Relaxed structures from a DFT study of Al(CH3)2 adsorbed on Al/Rh-terminated RhAl(110) precovered with 11.9 F per nm²

They can include metastable forms and reference structures, such as a clean host or a free molecule. Learned potentials proposed many of the starting structures, and made any amorphous part.

A slab (Al33C2F12H6Rh32), relaxed in rev-vdW-DF2 with the first 32 atoms held:
85
Lattice="10.3569 0 0 -3.4523 9.7646 0 0 0 25" pbc="T T F"
Rh 0.863 1.221 6
Al 3.452 1.221 6
Rh 6.042 1.221 6
Al 8.631 1.221 6
Al 0 3.662 6
Rh 2.589 3.662 6
Al 5.178 3.662 6
Rh 7.768 3.662 6
Rh -0.863 6.103 6
Al 1.726 6.103 6
Rh 4.315 6.103 6
Al 6.905 6.103 6
Al -1.726 8.544 6
Rh 0.863 8.544 6
Al 3.452 8.544 6
Rh 6.042 8.544 6
Al 0 0 8.114
Rh 2.589 0 8.114
Al 5.178 0 8.114
Rh 7.768 0 8.114
Rh -0.863 2.441 8.114
Al 1.726 2.441 8.114
Rh 4.315 2.441 8.114
Al 6.905 2.441 8.114
Al -1.726 4.882 8.114
Rh 0.863 4.882 8.114
Al 3.452 4.882 8.114
Rh 6.042 4.882 8.114
Rh -2.589 7.324 8.114
Al 0 7.324 8.114
Rh 2.589 7.324 8.114
Al 5.179 7.324 8.114
Rh 2.593 3.671 10.145
Rh 0.865 1.218 10.207
Al 3.439 1.212 10.213
Rh 5.997 1.239 10.206
Al 8.628 1.228 10.183
Rh 7.761 3.647 10.199
Al -0.011 3.681 10.202
Al 5.195 3.701 10.226
Rh -0.841 6.1 10.198
Rh 4.293 6.136 10.202
Al 6.932 6.079 10.178
Al -1.737 8.538 10.228
Rh 0.861 8.531 10.182
Rh 6.023 8.546 10.213
Al 3.432 8.558 10.219
Al 1.72 6.087 10.263
Rh 7.636 0.154 12.118
Rh 4.166 2.55 12.122
Rh 9.464 2.457 12.101
Rh 7.685 7.305 12.123
Rh 2.593 0.003 12.174
Rh 0.999 4.665 12.196
Rh 5.959 5.057 12.15
Rh 2.454 7.447 12.196
Al -0.048 7.178 12.502
Al -3.394 9.753 12.488
Al 3.455 4.953 12.597
Al 5.115 7.487 12.616
Al 6.911 2.661 12.666
Al 5.176 0.142 12.771
Al 1.778 2.314 13.017
F 5.851 8.911 13.716
F 0.354 1.293 13.81
F 5.761 1.712 13.81
F 3.981 7.2 13.932
F 7.715 3.48 14.106
F -0.237 4.209 14.081
F 7.33 5.929 14.067
F -0.634 6.632 14.136
F 0.646 9.443 14.068
F 3.686 4.722 14.39
F 2.235 2.618 14.746
Al -1.647 5.05 14.672
Al 3.075 3.823 15.882
H 1.38 5.747 15.983
H 4.788 1.929 16.231
F -1.699 5.011 16.321
H 5.507 3.501 16.625
C 4.583 2.904 16.698
C 1.752 4.992 16.694
H 0.873 4.456 17.084
H 2.195 5.542 17.54
H 4.406 2.724 17.769

A slab (Al33C2F12H6Rh32), relaxed in rev-vdW-DF2 with the first 32 atoms held:
85
Lattice="10.3569 0 0 -3.4523 9.7646 0 0 0 25" pbc="T T F"
Rh 0.863 1.221 6
Al 3.452 1.221 6
Rh 6.042 1.221 6
Al 8.631 1.221 6
Al 0 3.662 6
Rh 2.589 3.662 6
Al 5.178 3.662 6
Rh 7.768 3.662 6
Rh -0.863 6.103 6
Al 1.726 6.103 6
Rh 4.315 6.103 6
Al 6.905 6.103 6
Al -1.726 8.544 6
Rh 0.863 8.544 6
Al 3.452 8.544 6
Rh 6.042 8.544 6
Al 0 0 8.114
Rh 2.589 0 8.114
Al 5.178 0 8.114
Rh 7.768 0 8.114
Rh -0.863 2.441 8.114
Al 1.726 2.441 8.114
Rh 4.315 2.441 8.114
Al 6.905 2.441 8.114
Al -1.726 4.882 8.114
Rh 0.863 4.882 8.114
Al 3.452 4.882 8.114
Rh 6.042 4.882 8.114
Rh -2.589 7.324 8.114
Al 0 7.324 8.114
Rh 2.589 7.324 8.114
Al 5.179 7.324 8.114
Rh 0.857 1.223 10.213
Al 3.461 1.206 10.173
Rh 6.017 1.216 10.187
Al 8.617 1.237 10.174
Al -0.012 3.689 10.236
Rh 2.579 3.678 10.16
Rh 7.772 3.666 10.157
Rh -0.834 6.102 10.187
Rh 4.302 6.106 10.221
Al 6.933 6.078 10.195
Al -1.743 8.527 10.223
Rh 0.874 8.534 10.164
Al 3.447 8.547 10.217
Rh 6.027 8.546 10.223
Al 5.221 3.683 10.266
Al 1.728 6.101 10.269
Rh 7.754 0.084 12.107
Rh 9.45 2.414 12.114
Rh 4.261 2.464 12.145
Rh 7.753 7.258 12.14
Rh -0.786 9.724 12.129
Rh 0.941 4.785 12.234
Rh 5.964 5.059 12.221
Rh 2.504 7.473 12.201
Al 1.698 2.389 12.396
Al 0.015 7.274 12.438
Al 0.096 0.028 12.511
Al 3.444 4.89 12.59
Al 5.201 7.495 12.655
Al 5.202 0.103 12.85
Al 6.27 2.736 13.563
F 7.968 3.103 13.615
F 0.889 1.316 13.748
F 6.171 8.833 13.824
F 4.065 7.254 13.967
F 6.461 0.983 14.056
F 7.762 5.784 14.233
F 0.626 9.642 14.159
F -0.285 7.079 14.287
F -0.032 4.492 14.352
F 3.427 4.724 14.416
Al -1.079 5.669 15.008
F 5.725 3.386 15.132
H 3.134 1.786 15.758
Al 4.213 4.114 15.969
H 5.498 6.302 16.301
C 3.12 2.596 16.506
H 2.068 2.895 16.646
F -1.134 5.7 16.654
C 4.874 5.659 16.942
H 4.049 6.283 17.32
H 3.459 2.157 17.457
H 5.485 5.367 17.81

A slab (Al32F12Rh32), relaxed in rev-vdW-DF2 with the first 32 atoms held:
76
Lattice="10.3569 0 0 -3.4523 9.7646 0 0 0 25" pbc="T T F"
Rh 0.863 1.221 6
Al 3.452 1.221 6
Rh 6.042 1.221 6
Al 8.631 1.221 6
Al 0 3.662 6
Rh 2.589 3.662 6
Al 5.178 3.662 6
Rh 7.768 3.662 6
Rh -0.863 6.103 6
Al 1.726 6.103 6
Rh 4.315 6.103 6
Al 6.905 6.103 6
Al -1.726 8.544 6
Rh 0.863 8.544 6
Al 3.452 8.544 6
Rh 6.042 8.544 6
Al 0 0 8.114
Rh 2.589 0 8.114
Al 5.178 0 8.114
Rh 7.768 0 8.114
Rh -0.863 2.441 8.114
Al 1.726 2.441 8.114
Rh 4.315 2.441 8.114
Al 6.905 2.441 8.114
Al -1.726 4.882 8.114
Rh 0.863 4.882 8.114
Al 3.452 4.882 8.114
Rh 6.042 4.882 8.114
Rh -2.589 7.324 8.114
Al 0 7.324 8.114
Rh 2.589 7.324 8.114
Al 5.179 7.324 8.114
Rh 6.031 1.228 10.13
Rh 0.868 8.516 10.14
Rh 0.894 1.224 10.243
Al 3.472 1.188 10.214
Al 8.642 1.251 10.188
Rh 2.608 3.65 10.202
Al -0.027 3.687 10.187
Al 5.205 3.676 10.235
Rh 7.754 3.675 10.192
Rh -0.852 6.116 10.19
Rh 4.302 6.122 10.249
Al 6.917 6.069 10.213
Al -1.738 8.531 10.222
Al 3.427 8.557 10.209
Rh 6.024 8.553 10.224
Al 1.706 6.092 10.267
Rh 7.619 0.177 12.093
Rh 4.481 2.308 12.124
Rh 9.451 2.485 12.115
Rh 7.707 7.289 12.141
Rh -0.71 9.612 12.15
Rh 0.909 4.709 12.181
Rh 6.021 4.906 12.202
Rh 2.434 7.509 12.198
Al 0.069 0.001 12.448
Al 3.348 4.905 12.417
Al 1.799 2.313 12.609
Al -0.028 7.16 12.608
Al 5.143 7.521 12.577
Al 6.939 2.526 13.028
Al 5.232 0.108 13.198
F 0.723 1.189 13.718
F 5.982 8.888 13.713
F 4.349 4.841 13.827
F 2.92 2.623 13.898
F 3.985 7.322 13.873
F 7.513 5.877 13.972
F -0.211 4.129 14.102
F 6.279 1.26 14.27
F -0.496 6.586 14.257
F 7.747 3.448 14.357
F 0.639 9.409 14.386
Al -1.538 5.036 14.77
F -1.587 5.095 16.412
